First-principles data

## YAlI in P-3m1
vdW-DF2 results
ΔH_f: -1.1 eV atom⁻¹

## ScNb₄Fe₅ in P4/mmm, +2.4% uniaxial strain along [100], other dimensions held
vdW-DF2 results
electronic DOS in a window of about ±0.2 eV centered on the Fermi energy: 0.873 states/eV per atom
spin polarization near E_F: 61.16 %
maximum local spin moment: 1.113 μ_B

## InAlS₂Se in Cmc2₁
r2SCAN+D3(BJ) results
direction-averaged hole mass m_h (harmonic mean): 0.840 m₀

## cesium oxide in R-3m
HSE06+D3(BJ) results
calculated VBM–CBM gap: 2.1 eV
measured: Cs2O (phase not stated): band gap 2.0 eV (film, n-doped surface layer)

## Ag₂InCl₅ in Cmcm
SevenNet-0 (machine-learned potential) results
G_VRH: 4.30 GPa
polycrystalline Young's modulus (Hill): 11.95 GPa
ν_H: 0.390
polycrystalline longitudinal sound velocity: 2.553 km/s
polycrystalline shear wave velocity: 1.085 km/s
Θ_D (elastic): 119.0 K

## Li₂MnSiSe₄ in I-42m, +1.5% biaxial strain in the (001) plane
DFT-HSE06 results
cell volume per atom: 24 Å³ per atom

## BTe in Fmm2
r2SCAN+D4 results
calculated minimum direct energy gap: 2.668 eV

## Na6CdSn2 in C2/m, -2% biaxial strain in the (100) plane
DFT-r2SCAN results
cell volume per atom: 28 Å³ per atom

## CeNiHg in P-62m
r2SCAN+rVV10 results
ΔH_f: -0.3 eV atom⁻¹

## Sr₂Ge₃S₈ in C2/m
DFT-HSE06 results
cell volume per atom: 23 Å³ per atom

## Ba₂IrAu in R3m
PBEsol+SOC results
electronic DOS in a window of about ±0.2 eV centered on the Fermi energy: 0.808 states/eV per atom

## Co₃FePdNi₃ in P4mm
MACE-MPA-0 (machine-learned potential) results
ΔH_f: 0.0 eV atom⁻¹